Simulation summary

H at an interstitial site near the interface between HfO₂/SiO₂ and strained Si₀.₅Ge₀.₅(001) (in-plane lattice parameter of Si), 0.6 Å into the amorphous SiO2 from interface 1, the upper (001) face of Si0.5Ge0.5 against SiO2, bonded to 1 Ge + 1 Si at charge +1, bonded to 1 Si at charge -1 | r²SCAN (remark: one site in one model; its rebonding leaves an atom further out short of a bond; its depth differs with its charge; the same calculation in HSE06 missed its lab check) | transition level above valence band of Si0.5Ge0.5 (+1/0) 0.01 eV
Ge vacancy near the interface of coherently strained Si₀.₅Ge₀.₅ on a Si(001) substrate, z = 3.5 Å into Si₀.₅Ge₀.₅, with z = 0 at interface 1 | HSE06 (remark: one site in one model; a nearby site is lower; a lower state of another sort isn't counted; this method missed its lab check) | transition level above valence band of Si0.5Ge0.5 (0/-1) 0.31 eV